hybrid DFT (HSE06) gives a vacancy–vacancy defect pair (V$_{O}$–V$_{Y}$) in cubic yttrium oxide [Ia$\bar{3}$] (charge 0, spin 1/2, on the Y site with 6 O at a mean 2.28 Å, about C1 symmetry, nucleus: Y with 6 O at 2.12 to 2.39 Å, 2.39 Å from the atom with the most spin) (remark: this charge is never the stable one; the isotropic part lacks core polarization) a smallest-magnitude principal value of the ⁸⁹Y hyperfine tensor of 4.85 MHz, a ⁸⁹Y HFC principal value (middle in magnitude) of 5.07 MHz and an yttrium-89 principal hyperfine coupling of greatest magnitude of 5.73 MHz.